Q: What does LDA give for Lu substituting for Pb (3-fold site) in Pb3O4 (space group P42/mbc) (1 in 12) (remark: doubtful: it includes the strain energy of another functional's geometry)?
A: The substitution energy E_sub is -3.8 eV.

Task: estimate the PBEsol result for tantalum substituting for ruthenium in Sr₃CoRuO₆ (space group R3̄c) (site fraction 1/4).
Answer: substitution energy E_sub -6.1 eV

Q: What does PBEsol give for As substituting for Ge in ZrGe (space group Pnma) (1 in 16)?
A: The substitution energy E_sub is 0.0 eV.

Task: estimate the PBEsol result for antimony substituting for tin in Mg₂Sn₂GeO₈ (space group C2/m) (site fraction 1/4) (remark: doubtful: two programs disagree under PBEsol).
Answer: substitution energy E_sub 1.8 eV

Task: estimate the PET-OMat-S (machine-learned potential) result for ruthenium substituting for gallium in chalcopyrite silver gallium selenide (site fraction 1/10).
Answer: substitution energy E_sub 2.7 eV

Task: estimate the PBEsol result for Si substituting for P (next to 1 B) in Ga2B3P5 (space group Imm2) (1 in 15).
Answer: substitution energy E_sub 1.2 eV

Task: estimate the HSE06 result for Sc substituting for Ti in Ti2AlC MAX phase (space group P63/mmc) (1 in 16) (remark: doubtful: it includes the strain energy of another functional's geometry).
Answer: substitution energy E_sub 0.8 eV

Task: estimate the r2SCAN+rVV10 result for zinc substituting for iron in Mg₂Fe₃P (space group R3̄m) (site fraction 1/12) (remark: not the ground state).
Answer: substitution energy E_sub -0.1 eV

Task: estimate the vdW-DF2 result for Ge substituting for Ga in LaPdGaAl (space group R3m) (1 in 8) (remark: doubtful: it includes the strain energy of another functional's geometry).
Answer: substitution energy E_sub -0.2 eV

Q: What does rVV10 give for arsenic substituting for tellurium (3-fold site) in rhombohedral bismuth telluride (space group R3̄m) (site fraction 1/21)?
A: The substitution energy E_sub is 1.0 eV.

Q: What does MACE-MPA-0 (machine-learned potential) give for cadmium substituting for ruthenium in RuB (ruthenium monoboride) (space group P6̄m2) (site fraction 1/18)?
A: The substitution energy E_sub is 3.2 eV.

Q: What does PET-MAD-S 1.6 (machine-learned potential) give for P substituting for Se (site 1 of 2) in TiPt2S2Se4 (space group P-3m1) (1 in 16) (remark: doubtful: it includes the strain energy of another functional's geometry)?
A: The substitution energy E_sub is 0.8 eV.